Computed values

crystal	symmetry	method	result
tetragonal SrRhIrSn2	P4/nmm	r²SCAN	mean Sr Bader volume 18.6 Å^3; mean Rh Bader volume 24.7 Å^3; mean Ir Bader volume 24.6 Å^3; mean Sn Bader volume 21.4 Å^3
Co6Ge2B	Amm2	r²SCAN	mean Co Bader volume 10.5 Å^3; mean Ge Bader volume 12.9 Å^3; mean B Bader volume 7.4 Å^3
monoclinic Mg3In2Ga2	C2/m	r²SCAN	mean Mg Bader volume 8.3 Å^3; mean In Bader volume 31.2 Å^3; mean Ga Bader volume 31.5 Å^3
orthorhombic ZnTaNbO6	P21212	r²SCAN	mean Zn Bader volume 8.7 Å^3; mean Ta Bader volume 9.3 Å^3; mean Nb Bader volume 9.3 Å^3; mean O Bader volume 12.5 Å^3
orthorhombic Sr2MnCrN4	Pmmn	r²SCAN	mean Sr Bader volume 17.1 Å^3; mean Mn Bader volume 13.1 Å^3; mean Cr Bader volume 8.0 Å^3; mean N Bader volume 15.6 Å^3
tetragonal Ti2Mn2Ir2AlSi	P-4m2	r²SCAN	mean Ti Bader volume 8.7 Å^3; mean Mn Bader volume 12.6 Å^3; mean Ir Bader volume 22.8 Å^3; mean Al Bader volume 5.3 Å^3; mean Si Bader volume 11.8 Å^3
AgVO3·H2O	Pnma	r2SCAN+rVV10	mean Ag Bader volume 21.7 Å^3; mean V Bader volume 7.0 Å^3; mean O Bader volume 15.2 Å^3; mean H Bader volume 1.7 Å^3
orthorhombic Sc6AlSi2	Immm	r²SCAN	mean Sc Bader volume 15.5 Å^3; mean Al Bader volume 37.1 Å^3; mean Si Bader volume 28.4 Å^3
Rb2Pb3Cl8	C2/m	r2SCAN+rVV10	mean Rb Bader volume 28.5 Å^3; mean Pb Bader volume 24.5 Å^3; mean Cl Bader volume 36.0 Å^3
tetragonal ZnBeSi2N4	I-4	r²SCAN	mean Zn Bader volume 9.6 Å^3; mean Be Bader volume 1.7 Å^3; mean Si Bader volume 3.2 Å^3; mean N Bader volume 14.1 Å^3
cubic Ti3CoAl2C	Fd-3m	r²SCAN	mean Ti Bader volume 10.4 Å^3; mean Co Bader volume 24.9 Å^3; mean Al Bader volume 10.8 Å^3; mean C Bader volume 14.5 Å^3
cubic perovskite BaPuO3	-	r2SCAN+U	mean Ba Bader volume 25.2 Å^3; mean Pu Bader volume 15.5 Å^3; mean O Bader volume 15.1 Å^3
Mg6NiCoO8	P4/mmm	r2SCAN+U	mean Mg Bader volume 4.5 Å^3; mean Ni Bader volume 8.6 Å^3; mean Co Bader volume 8.7 Å^3; mean O Bader volume 13.1 Å^3
trigonal AmTiSbO6	P312	r²SCAN	mean Am Bader volume 18.4 Å^3; mean Ti Bader volume 6.8 Å^3; mean Sb Bader volume 8.8 Å^3; mean O Bader volume 14.0 Å^3
orthorhombic RbNaReH9	Pnma	r²SCAN	mean Rb Bader volume 27.2 Å^3; mean Na Bader volume 9.8 Å^3; mean Re Bader volume 13.4 Å^3; mean H Bader volume 9.1 Å^3
Zr3Fe2Si3	Cmcm	r²SCAN	mean Zr Bader volume 14.8 Å^3; mean Fe Bader volume 13.9 Å^3; mean Si Bader volume 18.6 Å^3
triclinic C20H18Br4Cl2I2N2O2	P-1	r2SCAN+rVV10	mean Cl Bader volume 29.0 Å^3
orthorhombic La2AgIn	Pmm2	r²SCAN	mean La Bader volume 25.6 Å^3; mean Ag Bader volume 30.3 Å^3; mean In Bader volume 33.0 Å^3
Mo2Br8Cl	C2/m	r2SCAN+U+rVV10	mean Mo Bader volume 13.5 Å^3; mean Br Bader volume 36.1 Å^3; mean Cl Bader volume 29.5 Å^3
Ti2Nb5Rh	Pbam	r²SCAN	mean Ti Bader volume 11.4 Å^3; mean Nb Bader volume 18.4 Å^3; mean Rh Bader volume 21.5 Å^3
triclinic C32H28N4NiO8	P-1	r2SCAN+rVV10	mean N Bader volume 12.7 Å^3; mean H Bader volume 5.4 Å^3; mean Ni Bader volume 8.8 Å^3; mean C Bader volume 9.9 Å^3; mean O Bader volume 16.4 Å^3
tetragonal BaMgAl3	I-4m2	r²SCAN	mean Ba Bader volume 27.9 Å^3; mean Mg Bader volume 8.5 Å^3; mean Al Bader volume 29.9 Å^3
Zr6RuIr	I4/mmm	r²SCAN	mean Zr Bader volume 18.9 Å^3; mean Ru Bader volume 22.7 Å^3; mean Ir Bader volume 25.7 Å^3
orthorhombic Cr3Mn5	Cmmm	r²SCAN	mean Cr Bader volume 14.0 Å^3; mean Mn Bader volume 14.6 Å^3